Simulation summary

TiZnAs₂O₆ [Cm, #8] / DFT-r2SCAN (remark: signs depend on the cell's orientation) / r33 (ionic) -4.94 pm/V / r11 (ionic) 3.18 pm/V / r62 (ionic) -1.01 pm/V / r21 (ionic) 0.08 pm/V / r51 (ionic) -0.60 pm/V / r13 (ionic) 0.60 pm/V
half-Heusler SnPtTh / DFT-r2SCAN (remark: signs depend on the cell's orientation) / r41 (ionic) -0.90 pm/V
Bi₂Rh₂NbY [Pmn2₁, #31] / DFT-r2SCAN (remark: signs depend on the cell's orientation) / r51 (ionic) 1.21 pm/V / r13 (ionic) 1.25 pm/V / r42 (ionic) -0.87 pm/V / r23 (ionic) -0.96 pm/V / r33 (ionic) -0.03 pm/V
ScSnF7 [P21] / DFT-r2SCAN (remark: signs depend on the cell's orientation) / r12 (ionic) -0.56 pm/V / r22 (ionic) -0.53 pm/V / r32 (ionic) -0.42 pm/V / r61 (ionic) 0.14 pm/V / r52 (ionic) 0.11 pm/V / r43 (ionic) 0.11 pm/V
BiLuO₃ [R3c, #161] / DFT-r2SCAN (remark: signs depend on the cell's orientation) / r33 (ionic) -11.4 pm/V / r13 (ionic) -10.5 pm/V / r51 (ionic) -10.1 pm/V / r22 (ionic) -5.86 pm/V
TaRhO₄ [I4₁md, #109] / DFT-r2SCAN (remark: signs depend on the cell's orientation) / r13 (ionic) 0.05 pm/V / r51 (ionic) -4.27 pm/V / r33 (ionic) -3.24 pm/V
MgHgS2 [I-42d] / DFT-r2SCAN (remark: signs depend on the cell's orientation) / r63 (ionic) -6.45 pm/V / r41 (ionic) -3.09 pm/V
CuAg₂PO₄ [P1, #1] / DFT-r2SCAN (remark: signs depend on the cell's orientation) / r22 (ionic) 5.20 pm/V / r61 (ionic) 0.13 pm/V / r11 (ionic) -0.95 pm/V / r43 (ionic) 2.08 pm/V / r62 (ionic) 0.90 pm/V / r51 (ionic) -0.55 pm/V